{"formula": "a free-standing (010) film of 2 cation layers cut from polar orthorhombic (Pca21) HfO2", "case": "polar axis c, with 2 × (O replaced by 2 F) on each face per 26 Å² cell", "xc": "one-shot HSE06 on r2SCAN+rVV10 orbitals and geometries", "remark": "not checked against measurements; the bare film is only metastable; it may have no barrier to the lower form; only metastable", "energy of the exchange reaction between the bare film and HF, evolving H2O, per O replaced by 2 F (negative if exothermic) [eV]": -2.177, "ionisation energy change ΔIE from the bare film (bulk band-edge reference, two-face average) [eV]": 2.51}